Simulation summary

- SiBr4 surface species on a TaSi2(10-12) slab with silicon termination: optB88-vdW//rev-vdW-DF2 (remark: the same calculation in rev-vdW-DF2 missed its lab check on binding energies) ΔG_ads (harmonic approximation, 200 °C, 10 Pa) 0.64 eV, ΔG_ads (harmonic approximation, 300 °C, 10 Pa) 0.89 eV, ΔG_ads (harmonic approximation, 400 °C, 10 Pa) 1.14 eV
- Cl(ads) on Mo(111): r2SCAN+rVV10//rev-vdW-DF2 (remark: the same calculation in rev-vdW-DF2 missed its lab check on binding energies) ΔG_ads (harmonic approximation, 200 °C, 10 Pa) -3.64 eV, ΔG_ads (harmonic approximation, 300 °C, 10 Pa) -3.44 eV, ΔG_ads (harmonic approximation, 400 °C, 10 Pa) -3.25 eV
- CH3C(O)NCH2 adsorbate on Ru(0001): optB88-vdW//rev-vdW-DF2 (remark: the same calculation in rev-vdW-DF2 missed its lab check on binding energies) ΔG_ads (harmonic approximation, 200 °C, 10 Pa) -1.38 eV, ΔG_ads (harmonic approximation, 300 °C, 10 Pa) -1.08 eV, ΔG_ads (harmonic approximation, 400 °C, 10 Pa) -0.78 eV
- HF/RhSi(011) (MnP-type, Si-terminated, axes b < a < c): RPBE//rev-vdW-DF2 (remark: the same calculation in rev-vdW-DF2 missed its lab check on binding energies) ΔG_ads (harmonic approximation, 200 °C, 10 Pa) 0.81 eV, ΔG_ads (harmonic approximation, 300 °C, 10 Pa) 1.00 eV, ΔG_ads (harmonic approximation, 400 °C, 10 Pa) 1.18 eV
- RhCl3 adsorbate on Rh(111): RPBE//rev-vdW-DF2 (remark: the same calculation in rev-vdW-DF2 missed its lab check on binding energies; some starts fell apart, so it may be short-lived) ΔG_ads (harmonic approximation, 200 °C, 10 Pa) -1.72 eV, ΔG_ads (harmonic approximation, 300 °C, 10 Pa) -1.44 eV, ΔG_ads (harmonic approximation, 400 °C, 10 Pa) -1.17 eV
- atomic F adsorbed on Si-terminated NiSi2(111): optB88-vdW//rev-vdW-DF2 (remark: the same calculation in rev-vdW-DF2 missed its lab check on binding energies) ΔG_ads (harmonic approximation, 200 °C, 10 Pa) -4.39 eV, ΔG_ads (harmonic approximation, 300 °C, 10 Pa) -4.18 eV, ΔG_ads (harmonic approximation, 400 °C, 10 Pa) -3.97 eV
- F atom adsorbed on the Al-terminated Al3Ti(110) surface: r2SCAN+rVV10//rev-vdW-DF2 (remark: the same calculation in rev-vdW-DF2 missed its lab check on binding energies) ΔG_ads (harmonic approximation, 200 °C, 10 Pa) -4.24 eV, ΔG_ads (harmonic approximation, 300 °C, 10 Pa) -4.03 eV, ΔG_ads (harmonic approximation, 400 °C, 10 Pa) -3.82 eV
- Si2H6/C49-TiSi2(021) (Si-terminated, a < c < b): rev-vdW-DF2 (remark: this method missed its lab check on binding energies) ΔG_ads (harmonic approximation, 200 °C, 10 Pa) 0.78 eV, ΔG_ads (harmonic approximation, 300 °C, 10 Pa) 1.01 eV, ΔG_ads (harmonic approximation, 400 °C, 10 Pa) 1.24 eV